Computed values

| Formula | Space group | Method | Volume [Å³/atom] |
|---|---|---|---|
| LuNbO4 (lutetium niobate) | Cmmm, No. 65 | SevenNet-l3i5 (machine-learned potential) | 13.1 |